DFT results

Within PBEsol, ZnHf3O [Cmcm, no. 63] is found to have a bulk elastic modulus of 161 GPa. Within PET-MAD-S 1.6+D3(BJ) (machine-learned potential), Ge2TeSSe2 [P21, no. 4] is found to have a bulk elastic modulus of 14 GPa. Within PBEsol, Al8Si [I4/mmm] is found to have a bulk elastic modulus of 83 GPa. Within PET-OMat-S (machine-learned potential), Zr6MnSnPb [P-6] is found to have a bulk elastic modulus of 98 GPa. Within HSE06, Al2InP2As [Imm2, no. 44] is found to have a bulk elastic modulus of 79 GPa. Sn2BeMgP4 [I-4, no. 82] was studied in HSE06, where its bulk elastic modulus equals 72 GPa. CuSn2 [Fm-3m] was studied in PBEsol, where its bulk elastic modulus equals 76 GPa. Within r²SCAN, ordered PtSe0.75S0.25 [Pm-3m, no. 221] is found to have a bulk elastic modulus of 150 GPa.